Simulation summary

GGA-PBEsol gives the (100) surface plane of CuTa2O6 (space group Imm2, #44) (5.7 Å slab) a net spin moment of 0.11 μ_B/atom.
GGA-PBEsol gives IrCo (space group P-6m2, #187) a net spin moment of 0.84 μ_B/atom.
GGA-PBEsol predicts that the (100) surface plane of CeRuAsO (space group P4/nmm, #129) (6.1 Å slab) has a net spin moment of 0.13 μ_B/atom.
GGA-PBEsol predicts that the (100) surface plane of Fe4Pd5 (space group I4/mmm, #139) (8.0 Å slab) has a net spin moment of 1.50 μ_B/atom.
r²SCAN predicts that the (10-10) surface plane of Eu2PBr (space group R-3m, #166) (7.3 Å slab) has a net spin moment of 3.50 μ_B/atom.
r²SCAN gives the (100) surface plane of ScMnRuSi2 (space group I-4m2, #119) (3.9 Å slab) a net spin moment of 0.86 μ_B/atom.
LDA+U+SOC gives the (0001) surface plane of PuCl3 (space group P63/m, #176) (6.2 Å slab) a net spin moment of 1.14 μ_B/atom.
LDA+U+SOC predicts that the (001) surface plane of TiMnO4 (space group P2/c, #13) (7.3 Å slab) (remark: not the ground state) has a net spin moment of 0.50 μ_B/atom.